First-principles data

At the r2SCAN-D4/SMD//B3LYP-D4 level, the splitting of GeH(OH)2-SiH3 (model cluster for SiGe) at its Ge–Si bond by the OH⁻ anion together with the N(CH3)4⁺ cation in aqueous medium (extra explicit H2O: 3, etchant: 1 mol/L, preassociated, mechanism: associative) (remark: this method missed its lab check; the change with temperature is unreliable; ωB97M-V's barriers for Ge and SiGe are far above those from measured etch rates) shows a base-10 logarithm of the per-bond Eyring rate in s⁻¹ at 80 °C and a pre-associated etchant concentration of 1 mol L⁻¹ of 0.3. At the PBE0-D3(BJ)/SMD//B3LYP-D4 level, the breaking of the Hf-O bond in a cluster model of HfO2, Hf(OH)3-OHf(OH)3, on reaction with H2PO4⁻ in the aqueous phase (extra explicit waters: 3, etchant: 1 M, path: new group binds to the metal first) (remark: this method missed its lab check; the change with temperature is unreliable; the metal has fewer neighbors than in many solids, so may react far more easily than its film; the metal may hold too few waters; ωB97M-V's barriers on metals are below measured ones; forms with a further bridge, which can be much lower, were left out) shows a log10 k (Eyring, per bond, k in s⁻¹, 80 °C, 1 M etchant) of 7.3 and a log10 k (Eyring, per bond, k in s⁻¹, 160 °C, 1 M etchant) of 8.5. At the r2SCAN-D4/SMD//B3LYP-D4 level, reaction of aqueous HF2⁻ with the B(NH2)2–NHB(NH2)2 cluster (BN model) breaking the B–N bond (3 added explicit waters, c(etchant) = 1 mol/L, along the associative path) (remark: this method missed its lab check; the change with temperature is unreliable) shows a log10 k (Eyring, per bond, k in s⁻¹, 80 °C, 1 M etchant) of 3.5. At the LC-ωPBE-D3(BJ)/SMD//B3LYP-D4 level, the aqueous cleavage of the Zn-Te bond of Zn(OH)(H2O)2-TeH (a cluster model of ZnTe) by H3PO4 (3 further explicit waters, etchant at 1 mol/L, a path on which the metal first binds the new group) (remark: this method missed its lab check; the change with temperature is unreliable; the metal has fewer neighbors than in many solids, so may react far more easily than its film; the metal may hold too few waters; ωB97M-V's barriers on metals are below measured ones) shows a log10 k (Eyring, per bond, k in s⁻¹, 80 °C, 1 M etchant) of 6.1 and a log10 k (Eyring, per bond, k in s⁻¹, 160 °C, 1 M etchant) of 7.4. At the PBE0-D3(BJ)/SMD//B3LYP-D4 level, cleavage of the Si-C bond in SiF3-CH2Cl by aqueous HF2⁻, a cluster model for as-deposited and plasma-treated low-k dielectrics (3 added explicit waters, c(etchant) = 1 mol/L, along the associative path) (remark: this method missed its lab check; the change with temperature is unreliable) shows a log10 k (Eyring, per bond, k in s⁻¹, 80 °C, 1 M etchant) of -0.9. At the ωB97M-V/C-PCM//B3LYP-D4 level, breaking of the silicon-oxygen (Si-O) bond of the SiO2 model cluster Si(OSiH3)2(OH)-OH by OH⁻ in water (3 added explicit waters, c(etchant) = 1 mol/L, along the associative path) (remark: this method missed its lab check; the change with temperature is unreliable) shows a log10 k (Eyring, per bond, k in s⁻¹, 80 °C, 1 M etchant) of 4.8. At the LC-ωPBE-D3(BJ)/SMD//B3LYP-D4 level, the aqueous oxidation of the Si-H bond of SiH2(NH2)-H (a cluster model of hydrogen-rich nitride or polysilazane) by HO2⁻ (1 M etchant, +3 explicit H2O, multi-step oxidation) (remark: this method missed its lab check; the change with temperature is unreliable; probably overstates the barrier, as another protonated group would leave first) shows a log10 k (Eyring, per bond, k in s⁻¹, 80 °C, 1 M etchant) of -1.7. At the PBE0-D3(BJ)/SMD//B3LYP-D4 level, the splitting of the germanium model compound GeH2(GeH3)-GeH3 at the Ge-Ge bond by the HF2⁻ anion in water (adduct-free direct pathway, 1 M etchant, 2 added explicit waters) (remark: this method missed its lab check; the change with temperature is unreliable; a lower path may exist; ωB97M-V's barriers for Ge and SiGe are far above those from measured etch rates) shows a log10 k (Eyring, per bond, k in s⁻¹, 80 °C, 1 M etchant) of -11.4. At the r2SCAN-D4/SMD//B3LYP-D4 level, H3O⁺-assisted hydrolysis of Ge(OH)3–OGe(OH)3 (a cluster mimicking GeO2) at the Ge–O bond in water (4 added explicit waters, c(etchant) = 1 mol/L, along the associative path) (remark: this method missed its lab check; the change with temperature is unreliable; probably too high, as the hydronium must stay beside the bond) shows a log10 k (Eyring, per bond, k in s⁻¹, 80 °C, 1 M etchant) of 5.3 and a log10 k (Eyring, per bond, k in s⁻¹, 160 °C, 1 M etchant) of 4.4. According to r2SCAN-D4/SMD//B3LYP-D4, the aqueous cleavage of the Si-O bond of Si(CH3)2(OH)-OSiH3 (a cluster model of a low-k organosilicate) by H2PO4⁻ (3 further explicit waters, etchant at 1 mol/L, associative path) (remark: this method missed its lab check; the change with temperature is unreliable) has a log10 k (Eyring, per bond, k in s⁻¹, 80 °C, 1 M etchant) of -2.1 and a log10 k (Eyring, per bond, k in s⁻¹, 160 °C, 1 M etchant) of -1.1. At the PBE0-D3(BJ)/SMD//B3LYP-D4 level, Si-N bond breaking in silicon nitride (modeled by the cluster Si(NHSiH3)F2-NHSiH3) by an aqueous F⁻/NH4⁺ etchant (extra explicit H2O: 3, etchant: 1 mol/L, preassociated, mechanism: associative) (remark: this method missed its lab check; the change with temperature is unreliable; a lower path may exist; ωB97M-V's Si-N barriers are far below those from measured etch rates) shows a base-10 logarithm of the per-bond Eyring rate in s⁻¹ at 80 °C and a pre-associated etchant concentration of 1 mol L⁻¹ of 3.9. At the ωB97M-V/C-PCM//B3LYP-D4 level, the aqueous scission of the indium–nitrogen bond in In(OH)F(H2O)-NHIn(OH)2(H2O) (a molecular model for InN) by HF in the presence of H3O⁺ (pathway with the new ligand coordinating to the metal first, 3 additional explicit waters, preformed etchant complex at 1 mol/L) (remark: this method missed its lab check; the change with temperature is unreliable; the metal has fewer neighbors than in many solids, so may react far more easily than its film; the metal may hold too few waters; ωB97M-V's barriers on metals are below measured ones; forms with a further bridge, which can be much lower, were left out) shows a base-10 logarithm of the per-bond Eyring rate in s⁻¹ at 80 °C and a pre-associated etchant concentration of 1 mol L⁻¹ of 3.9. At the r2SCAN-D4/SMD//B3LYP-D4 level, the acid-assisted hydrolytic rupture of the Si–Cl bond in Si(SiH3)3–Cl (a cluster mimicking halogen-etched silicon) by the H3O⁺ ion in aqueous media (4 added explicit waters, c(etchant) = 1 mol/L, along the associative path) (remark: this method missed its lab check; the change with temperature is unreliable; probably too high, as the hydronium must stay beside the bond) shows a log10 k (Eyring, per bond, k in s⁻¹, 80 °C, 1 M etchant) of 3.9 and a log10 k (Eyring, per bond, k in s⁻¹, 160 °C, 1 M etchant) of 3.6. At the r2SCAN-D4/SMD//B3LYP-D4 level, the breaking of the Si-O bond in a cluster model of SiO2, Si(OH)2F-OSiH3, on reaction with HF2⁻ in the aqueous phase (4 added explicit waters, c(etchant) = 1 mol/L, along the associative path) (remark: this method missed its lab check; the change with temperature is unreliable) shows a log10 k (Eyring, per bond, k in s⁻¹, 80 °C, 1 M etchant) of 7.9. According to PBE0-D3(BJ)/SMD//B3LYP-D4, the Si-N cleavage reaction in silicon nitride wet etching by aqueous H2F3⁻ (model cluster Si(NHSiH3)2(NH2)-NH2) (3 added explicit waters, c(etchant) = 1 mol/L, along the associative path) (remark: this method missed its lab check; the change with temperature is unreliable; another path, with a much lower barrier, may be taken instead; a deeper minimum may come first, from which it would be higher; ωB97M-V's Si-N barriers are far below those from measured etch rates) has a log10 k (Eyring, per bond, k in s⁻¹, 80 °C, 1 M etchant) of 8.8. According to PBE0-D3(BJ)/SMD//B3LYP-D4, Ge-O bond breaking by H2O2(aq), without O-O scission, in GeO2 modeled as a Ge(OGeH3)2(OH)-OGeH3 cluster (3 added explicit waters, c(etchant) = 1 mol/L, along the associative path) (remark: this method missed its lab check; the change with temperature is unreliable) has a log10 k (Eyring, per bond, k in s⁻¹, 80 °C, 1 M etchant) of 1.6. According to ωB97M-V/C-PCM//B3LYP-D4, aqueous hydrolysis of the Si-O bond joining Si(CH2Cl)(CH3)2 and OSiH3 in a silylated-oxide or low-k-film cluster model, with water as the only reagent (extra explicit H2O: 3, medium: pure water, mechanism: associative) (remark: this method missed its lab check; the change with temperature is unreliable) has a log10 of the Eyring rate constant per bond (s⁻¹) in pure water at 80 °C of -9.7 and a log10 of the Eyring rate constant per bond (s⁻¹) in pure water at 160 °C of -7.3. According to LC-ωPBE-D3(BJ)/SMD//B3LYP-D4, Ge–O scission by HF(aq) + H3O⁺(aq) in the Ge(OH)F2-OSiH3 cluster representing the oxide of SiGe (extra explicit H2O: 3, etchant: 1 mol/L, preassociated, mechanism: associative) (remark: this method missed its lab check; the change with temperature is unreliable) has a base-10 logarithm of the per-bond Eyring rate in s⁻¹ at 80 °C and a pre-associated etchant concentration of 1 mol L⁻¹ of 5.9. According to ωB97M-V/C-PCM//B3LYP-D4, the aqueous cleavage of the Si-O bond of Si(OSiH3)2(OH)-OH (a cluster model of SiO2) by H2F3⁻ (3 further explicit waters, etchant at 1 mol/L, associative path) (remark: this method missed its lab check; the change with temperature is unreliable) has a log10 k (Eyring, per bond, k in s⁻¹, 80 °C, 1 M etchant) of 4.0. According to r2SCAN-D4/SMD//B3LYP-D4, the bond-cleaving attack of F⁻ in water on the Ge–N bond of GeF3-NH2 (a model cluster for an oxidized Ge nitride surface) (3 added explicit waters, c(etchant) = 1 mol/L, along the associative path) (remark: this method missed its lab check; the change with temperature is unreliable) has a log10 k (Eyring, per bond, k in s⁻¹, 80 °C, 1 M etchant) of 1.9. At the r2SCAN-D4/SMD//B3LYP-D4 level, the aqueous cleavage of the Si-Si bond of SiH3-SiH3 (a cluster model of silicon) by F⁻ (6 further explicit waters, etchant at 1 mol/L, associative path) (remark: this method missed its lab check; the change with temperature is unreliable; rough, as its top isn't a saddle) shows a log10 k (Eyring, per bond, k in s⁻¹, 80 °C, 1 M etchant) of -1.9. At the ωB97M-V/C-PCM//B3LYP-D4 level, the cleavage of the Si-N bond in Si(NH2)2(OH)-NHSiH3 (a Si3N4 model cluster) by aqueous F⁻ (1 additional explicit water molecule(s), etchant 1 mol/L, associative pathway) (remark: this method missed its lab check; the change with temperature is unreliable; with so few waters the barrier may be far off; ωB97M-V's Si-N barriers are far below those from measured etch rates) shows a log10 k (Eyring, per bond, k in s⁻¹, 80 °C, 1 M etchant) of 3.2. According to PBE0-D3(BJ)/SMD//B3LYP-D4, the SiF-Si bond at a vertex of a ten-atom silicon cage with H caps, as on Si(111), under aqueous H2O2/NH3 oxidation (3 additional explicit water molecules, 1 M preassociated etchant, stepwise oxidation) (remark: this method missed its lab check; the change with temperature is unreliable) has a base-10 logarithm of the per-bond Eyring rate in s⁻¹ at 80 °C and a pre-associated etchant concentration of 1 mol L⁻¹ of 5.6. According to ωB97M-V/C-PCM//B3LYP-D4, the InCl2(H2O)-NHIn(OH)2(H2O) + H2O2(aq) In-N bond-cleavage step without O-O scission, on a cluster model of InN (extra explicit waters: 3, etchant: 1 M, path: new group binds to the metal first) (remark: this method missed its lab check; the change with temperature is unreliable; the metal has fewer neighbors than in many solids, so may react far more easily than its film; the metal may hold too few waters; ωB97M-V's barriers on metals are below measured ones; forms with a further bridge, which can be much lower, were left out) has a log10 k (Eyring, per bond, k in s⁻¹, 80 °C, 1 M etchant) of 3.6. According to ωB97M-V/C-PCM//B3LYP-D4, the aqueous cleavage of the Si-C bond of SiF3-CH2SiH3 (a cluster model of SiC or SiCO) by HF with H3O⁺ (extra explicit H2O: 3, etchant: 1 mol/L, preassociated, mechanism: associative) (remark: this method missed its lab check; the change with temperature is unreliable) has a base-10 logarithm of the per-bond Eyring rate in s⁻¹ at 80 °C and a pre-associated etchant concentration of 1 mol L⁻¹ of -13.2. At the ωB97M-V/C-PCM//B3LYP-D4 level, the aqueous oxidation of the Si-B bond of SiH2(OH)-BH3⁻ (a cluster model of boron-doped silicon) by H2O2 with NH3 (concerted oxidation pathway, 3 extra explicit waters, 1 mol L⁻¹ pre-associated etchant) (remark: this method missed its lab check; the change with temperature is unreliable) shows a base-10 logarithm of the per-bond Eyring rate in s⁻¹ at 80 °C and a pre-associated etchant concentration of 1 mol L⁻¹ of -5.7. At the ωB97M-V/C-PCM//B3LYP-D4 level, the aqueous cleavage of the Ge-O bond of Ge(OH)3-OSiH3 (a cluster model of SiGe's oxide) by water (6 further explicit waters, in pure water, associative path) (remark: this method missed its lab check; the change with temperature is unreliable) shows a log10 of the Eyring rate constant per bond (s⁻¹) in pure water at 80 °C of 4.6 and a log10 of the Eyring rate constant per bond (s⁻¹) in pure water at 160 °C of 4.0. According to ωB97M-V/C-PCM//B3LYP-D4, the aqueous cleavage of the Y-O bond of Y(OH)2(H2O)-OSi(OH)3 (a cluster model of a silicate of Y) by HF (3 further explicit waters, etchant at 1 mol/L, a path on which the metal first binds the new group) (remark: this method missed its lab check; the change with temperature is unreliable; the metal has fewer neighbors than in many solids, so may react far more easily than its film; the metal may hold too few waters; ωB97M-V's barriers on metals are below measured ones; forms with a further bridge, which can be much lower, were left out) has a log10 k (Eyring, per bond, k in s⁻¹, 80 °C, 1 M etchant) of 6.8. According to PBE0-D3(BJ)/SMD//B3LYP-D4, the aqueous cleavage of the Ge-O bond of GeH(GeH3)2-OH (a cluster model of germanium) by water (extra explicit H2O: 3, medium: pure water, mechanism: associative) (remark: this method missed its lab check; the change with temperature is unreliable) has a log10 of the Eyring rate constant per bond (s⁻¹) in pure water at 80 °C of -3.0 and a log10 of the Eyring rate constant per bond (s⁻¹) in pure water at 160 °C of -1.5. At the r2SCAN-D4/SMD//B3LYP-D4 level, the aqueous cleavage of the Ti-O bond of Ti(OH)3-OTi(OH)3 (a cluster model of TiO2) by Cl⁻ (3 further explicit waters, etchant at 1 mol/L, a path on which the metal first binds the new group) (remark: this method missed its lab check; the metal has fewer neighbors than in many solids, so may react far more easily than its film; the metal may hold too few waters; ωB97M-V's barriers on metals are below measured ones; forms with a further bridge, which can be much lower, were left out) shows a log10 k (Eyring, per bond, k in s⁻¹, 25 °C, 1 M etchant) of 0.9. According to PBE0-D3(BJ)/SMD//B3LYP-D4, Si–H bond cleavage in Si(OH)3-H by NH2O⁻ in aqueous solution (3 added explicit waters, c(etchant) = 1 mol/L, along the associative path) (remark: this method missed its lab check; the change with temperature is unreliable) has a log10 k (Eyring, per bond, k in s⁻¹, 80 °C, 1 M etchant) of 2.5. At the r2SCAN-D4/SMD//B3LYP-D4 level, Si-Cl cleavage in Si(SiH3)3-Cl by F⁻ (halogen-etched Si cluster model, aqueous) (4 added explicit waters, c(etchant) = 1 mol/L, along the associative path) (remark: this method missed its lab check; the change with temperature is unreliable; rough, as its top isn't a saddle) shows a log10 k (Eyring, per bond, k in s⁻¹, 80 °C, 1 M etchant) of 7.2.